DFT results

crystal & case & theory & remark & Y segregation energy relative to the slab centre (negative if favourable) [eV per Y] \\
\hline
unsupported 6-cation-layer (111) slab cleaved from ferroelectric o-Hf0.5Zr0.5O2 (Pca21) & polar axis c, Hf and Zr in alternate planes, with 1 × (OH⁻ added on the positive face and H⁺ added on the negative face), doped with 2 Y for Hf and 1 O vacancy per 45 Å² cell, dopants in the outermost cation layer at the polarization's negative face & LDA on r²SCAN+rVV10 geometries & the same calculation in r2SCAN+rVV10 missed its lab check; includes a lasting rearrangement of the host; the doped film is only metastable with the dopants in the middle & -0.736 \\
unsupported w-AlN(0001) film (P6_3mc, 7 cation layers) & 2×2 supercell, 3 OH⁻ added on the face P points toward and 3 H⁺ on the opposite face, 1 substitutional Y_Al per 33 Å² in the outermost cation layer of the face P points toward & one-shot HSE06 on r²SCAN+rVV10 orbitals and geometries & the same calculation in r2SCAN+rVV10 missed its lab check; includes a lasting rearrangement of the host & -3.763 \\